When substitutional Al on the N site (AlN) in TiN (space group Fm-3m) is calculated with RPBE on r²SCAN geometries (remark: not checked against measurements), the heat of solution of aluminum (references: bulk Al, N2) is 7.91 eV. We ran HSE06 on r²SCAN geometries on an additional copper atom in the amorphous Na2Si2O5 matrix (charge -1, Fermi level at the gap centre, ⟨lowest-energy site⟩ averaged over the simulation cells) (remark: not checked against measurements; a learned potential made the glass) and found that its E_sol vs. isolated Cu atom is 0.75 eV. When the V_Si–F complex in NiSi (space group Pnma) (fluorine absorbed from gaseous F2 at a site bordered by 3 Ni, counting the cost of creating the vacancy by moving one Si to its elemental phase) is calculated with RPBE on rescaled r²SCAN geometries (remark: not checked against measurements), the heat of solution without zero-point correction is 0.24 eV and the E_sol incl. r2SCAN ZPE is 0.25 eV. When the V_Ta–N complex in TaC (space group Fm-3m) (N-Ta coordination number 5, off-lattice host C, incl. vacancy formation, μ_N from NH3 with H2 as product, μ_Ta from the pure element) is calculated with DFT (r2SCAN) (remark: not checked against measurements), the heat of solution without zero-point correction is 5.59 eV and the ZPE-corrected solution energy is 5.16 eV. We ran rev-vdW-DF2 on r²SCAN+rVV10 geometries on one CO2 molecule in non-crystalline SiO2 of normal mass density from a bond-switching simulation (site of lowest insertion energy in one supercell, nearest atom of the unperturbed glass 2.68 Å from its center, tightest contact C–O 2.73 Å) (remark: not checked against measurements; the glass is a bond-switching model) and found that its incorporation energy relative to the isolated gas species (negative if bound) is -0.41 eV. We ran DD-PBE0 on r²SCAN geometries on an extra Ga atom in amorphous sp²-bonded BN (charge +1, Fermi level at mid-gap, mean over cells' lowest sites) (remark: not checked against measurements; the glass is a bond-switching model; the glass settled further in some cells) and found that its E_sol vs. isolated Ga atom is -3.12 eV. When an additional rhodium atom in the amorphous HfO2 matrix (charge +2, Fermi level at the gap centre, ⟨lowest-energy site⟩ averaged over the simulation cells) is calculated with PBEsol on r²SCAN geometries (remark: not checked against measurements; a learned potential made the glass; the glass settled further in some cells), the E_sol vs. bulk Rh is 2.72 eV and the E_sol vs. isolated Rh atom is -3.96 eV. We ran DFT (r2SCAN) on an extra Ru atom in amorphous ZrO2 (charge +3, Fermi level at mid-gap, mean over cells' lowest sites) (remark: not checked against measurements; a learned potential made the glass) and found that its E_sol vs. bulk Ru is 1.76 eV and its E_sol vs. isolated Ru atom is -4.51 eV.